Calculated properties

Compound  Symmetry  Case  Theory  Remark  ΔE relative to P-6m2 [meV/atom]
h-BN  P63/mmc  started as P63/mmc  MACE-MPA-0 (machine-learned potential)  doubtful: it includes the strain energy of another functional's geometry  2.36